Simulation summary

Compound	Space group	Theory	Volume [Å³ per atom]
Na2LiSb	P6_3mc	DFT-LDA	24.5
Cs3Rb3O2Br2	Fmmm	DFT (PBE)	37.8